Simulation summary

r²SCAN run on Co diffusion along the Σ13 (510)[001] symmetric tilt grain boundary in fcc Cu (remark: this method missed its lab check) finished: Q ∥ [001] (incl. any defect formation) = 0.67 eV, Q ∥ [1-50] (incl. any defect formation) = 1.77 eV, change in diffusion activation energy from bulk to boundary (direction of lowest activation energy) = -1.32 eV, Qgb,min − Q_bulk + E_seg = -1.44 eV